Simulation summary

solid Mo(C12H10N3)2(NtBu)2 (C12H10N3 has SMILES c1ccc(N=N[N-]c2ccccc2)cc1), molecular crystal, space group P21/c, 4 formula units per primitive cell
functional: rev-vdW-DF2
mean Mo-N bond length: 2.075 Å
shortest intermolecular C-H contact: 2.58 Å
shortest intermolecular C-C contact: 3.34 Å
shortest intermolecular H-H contact: 2.21 Å